antipolar orthorhombic (Pbca) Hf₀.₅Zr₀.₅O₂ doped with 6.25 cat.% Pb, charge-compensated by oxygen vacancies on 3.12% of the O sites (zero pressure, one Hf₁₅Zr₁₅Pb₂O₆₂ SQS) was studied in r2SCAN+rVV10, where its cell volume normalized per cation site equals 33.60 Å3.
Ir on Si's site in Si2ON2 (Cmc21) (with the pure elements as reservoirs) was studied in HSE (remark: a hybrid suits this metal reservoir poorly; not checked against measurements), where its formation energy in the -3 charge state with the Fermi level at the valence band maximum equals 21.08 eV and its formation energy in the -4 charge state with the Fermi level at the valence band maximum equals 27.05 eV.
TiF4 adsorbed on α-cristobalite SiO2(101) with 4.9 single silanols per nm² (coverage 0.61 per nm², intact) was studied in r2SCAN+rVV10, where its d_min(Ti_ads-O_surf) equals 2.30 Å, its smallest H-acceptor separation among surface-donated O-H···F hydrogen bonds equals 1.73 Å and its largest change in Ti–F bond distance upon adsorption equals 0.079 Å.
tetragonal (P42/nmc) ZrO2 with Lu on 6.25% of the cation sites and Nb on 6.25% of the cation sites (stress-free, one quasi-random Zr28Lu2Nb2O64 cell) was studied in HSE06 on r2SCAN+rVV10 geometries (remark: the same calculation in r2SCAN+rVV10 missed its lab check), where its total energy relative to the ferroelectric orthorhombic phase (Pca21) equals 19.7 meV per formula unit.
Within HSE06+rVV10 on r2SCAN+rVV10 geometries, one Sb atom on free-standing monolayer 1H-WSe2 with one W vacancy (remark: not checked against measurements; assumes that the spin changes freely; leaving the opening costs more) is found to have a through-sheet diffusion barrier from the deepest site of 2.79 eV.
Fᵢ diffusion in monoclinic hafnium zirconate (Pc, No. 7) (an ordered alloy, path: the lowest for long-range travel along one line, charge -1) was studied in r²SCAN (remark: not checked against measurements), where its migration energy equals 0.85 eV.
The C_O defect in beta-gallium sesquioxide (C2/m, No. 12) (charge +4, at a 4-fold site of Ga and a 3-fold site of O, C1 symmetry, local vibrational mode: the 3rd highest of 3 found about its light atoms, mostly of atoms other than the defect's C) was studied in r²SCAN (remark: further local modes may be missing), where its modal KE fraction (O neighbour, 1.30 Å from defect C) equals 0.37, its modal KE fraction (O neighbour, 1.29 Å from defect C) equals 0.32 and its modal KE fraction (O neighbour, 1.28 Å from defect C) equals 0.31.
A Ga atom (bonded to 5 O; to 4 O without the defect; 2.55 Å from the defect) at interstitial H (charge -1; as a hydroxyl; nearest metals Ga at 2.6 Å, Zn at 2.6 Å, Ga at 2.7 Å, Zn at 2.7 Å and In at 3.0 Å) in amorphous InGaZnO₄ cooled from the melt at 270 K/ps was studied in r²SCAN (remark: such values missed their lab check; a learned potential made the glass; it may ionize in a larger cell; metals trap two of the electrons, and in HSE06 such forms are almost never as stable as charge +1; includes a lasting rearrangement of the glass; the sign means little, as η is near 1), where its ⁷¹Ga C_Q equals -11.3 MHz and its asymmetry parameter η of the electric field gradient tensor equals 0.99.
the gas-phase reaction ZnH(CF3) → Zn + CHF3 was studied in ωB97M-V//PBE0-D3(BJ) (remark: not checked against measurements; the program warned about an electronic state), where its ΔH^‡(298 K), single step equals 319.5 kJ/mol, its single-step Gibbs free energy barrier at 298 K and 1 bar equals 311 kJ/mol, its single-step Gibbs free energy barrier at 500 K and 1 bar equals 307 kJ/mol and its single-step Gibbs free energy barrier at 700 K and 1 bar equals 304 kJ/mol.
Within DD-RSH-CAM, B on As's site in zinc-blende InAs (F-43m) (remark: this charge state isn't settled) is found to have a shortest B–In separation, defect charge 0 of 2.26 Å, a B off-site displacement, q = 0 of 0.02 Å, a shortest B–In separation, defect charge -1 of 2.27 Å, a B off-site displacement, q = -1 of 0.01 Å, a shortest B–In separation, defect charge -2 of 2.26 Å and a B off-site displacement, q = -2 of 0.03 Å.
adsorbed SiHOCH₃ on Si-terminated NbSi₂(10-12) was studied in optB88-vdW//rev-vdW-DF2 (remark: the same calculation in rev-vdW-DF2 missed its lab check; the surface itself rearranges), where its E_form using CH₄, H₂O, SiH₄ and H₂ gases as references equals -0.60 eV.
the isolated neutral Na–Si diatomic system (lowest electronic state found, relative to the separated-atom limit) was studied in scalar-relativistic Hartree-Fock (remark: not checked against measurements), where its interatomic potential energy U(r) at r = 0.35 Å equals 1027.2 eV, its interatomic potential energy U(r) at r = 0.4 Å equals 742.9 eV, its interatomic potential energy U(r) at r = 0.45 Å equals 560.2 eV, its interatomic potential energy U(r) at r = 0.5 Å equals 439.4 eV, its interatomic potential energy U(r) at r = 0.6 Å equals 277.0 eV and its interatomic potential energy U(r) at r = 0.7 Å equals 160.9 eV.
ZrO₂ in space group Pca2₁ (No. 29) (biaxially strained (0%) (011) film, monodomain state, direction 1 the long axis and direction 3 the polar axis, with P measured from fluorite) was studied in DFT-LDA (remark: not checked against measurements), where its stiffness matrix element C44 equals 87 GPa, its stiffness matrix element C55 equals 94 GPa and its stiffness matrix element C66 equals 132 GPa.
a regular Zn-O bond near the interface of amorphous HfO2 on amorphous InGaZn4O7 (1.9 Å into the amorphous InGaZn4O7 from interface 2, total charge 0, reaction: Zn-O + H2O → Zn-OH + H-O) was studied in r²SCAN (remark: one path at one site in one model; not checked against measurements), where its Ea (forward) equals 0.84 eV, its activation energy of the reverse reaction equals 0.37 eV and its reaction energy (negative = exothermic) equals 0.47 eV.
the reaction 3 Pt(MeCp)(CH3)3(g) + 1/2 Si2Cl6(g) → Pt3Si(s) + 3 cyclo[C(CH2)CHCHCHCH](g) + 9/4 C2H4(g) + 9/2 CH4(g) + 3 HCl(g) was studied in rev-vdW-DF2 (remark: this method missed its lab check, putting depositions too far uphill), where its electronic contribution to the reaction energy equals -0.38 eV, its ΔG_rxn (200 °C, each gas at 1 bar) equals -6.87 eV, its ΔG_rxn (300 °C, each gas at 1 bar) equals -8.07 eV and its ΔG_rxn (400 °C, each gas at 1 bar) equals -9.25 eV.
Within r2SCAN-D4//ωB97X-D3(BJ), the gas-phase dissociative ionization e⁻ + SnF4(py) → SnF3(py) + F⁺ + 2 e⁻ (py: pyridine) (remark: not checked against measurements) is found to have an Eth (thermochemical, 0 K) of 22.30 eV.